GaAlN2 (space group Pmn21), Pb substituting for Ga, 1 in 8
functional: DFT (PBEsol)
a-axis length: 3.179 Å
cell parameter along the b axis: 5.519 Å
lattice constant c: 5.162 Å
average bond length at the dopant site (4 nearest neighbors): 2.243 Å
relative change in mean atomic volume: 3.555 %